- SiBr4 [I-42m], at 2 GPa: GW (G0W0 from PBEsol) calculated band gap 6.43 eV
- SrZnO<sub>2</sub> [Pnma], at 8 GPa: PET-OMat-S (machine-learned potential) (remark: without LO-TO splitting) highest Γ-point phonon frequency 580 cm⁻¹
- Ba1 N2 Ti1 [P4/nmm, no. 129]: GAM bulk elastic modulus 93 GPa
- CsLaTe2 [R-3m]: PET-MAD-S 1.6 (machine-learned potential) elastic tensor component C<sub>44</sub> 17.48 GPa, Poisson's ratio (Hill) 0.243, longitudinal sound speed in the polycrystalline material 2.924 km/s, isotropic aggregate V<sub>S</sub> 1.703 km/s, Θ<sub>D</sub> (elastic) 160.0 K
- Y<sub>3</sub>Ge<sub>2</sub> [R-3m]: r²SCAN+D3(BJ) ρ 4.589 g/cm3, average nearest-neighbor distance 2.832 angstrom, lattice constant a 4.195 angstrom, unit-cell edge length c 29.34 angstrom, mean Ge-site bond distance (CN = 6) 2.883 angstrom
- CaZrCl<sub>6</sub> [Fm-3m]: HSE06 hybrid DFT (remark: doubtful) average electron effective mass 1.17 mₑ
- Ti<sub>4</sub>C<sub>3</sub> [Cmmm]: PET-MAD-S 1.6 (machine-learned potential) atomic volume 11.6 Å^3/atom
- Zr2VSi2 [P4/mbm]: r2SCAN meta-GGA phonon-limited in-plane resistivity ρ<sub>ab</sub> at 300 K 18.74 μΩ cm, e-ph resistivity at 300 K (I ∥ c) 31.11 μΩ cm, λ 0.180, electron mean free path at 300 K 9.220 nm
- MgIn<sub>2</sub>SnAs<sub>4</sub> [I-42m]: DFT-LDA lowest ω<sub>opt</sub>(Γ) (< 0 if imaginary) 53.53 cm⁻¹
- ordered Mg<sub>0.25</sub>Cd<sub>0.5</sub>Hg<sub>0.25</sub>Te [P-42m], at 4 GPa: DFT-LDA atomic volume 30.7 Å^3/atom
- Ca<sub>3</sub>ZnO<sub>4</sub> [Pm-3m]: DFT (PBEsol) calculated band gap 1.12 eV
- Sr<sub>2</sub>ZnAsSb [P2<sub>1</sub>/m]: HLE17 calculated band gap 1.12 eV